CaNiAgGe (P4/nmm)
functional: r²SCAN
main component Vzz of the EFG tensor at Ca: -0.90 ×10²¹ V/m²
EFG asymmetry parameter η at the Ca site: 0.00
Ca quadrupolar coupling constant CQ (absolute value): 0.885 MHz
highest ν_NQR(Ca): 0.190 MHz
main component Vzz of the EFG tensor at Ni: 0.67 ×10²¹ V/m²
EFG asymmetry parameter η at the Ni site: 0.00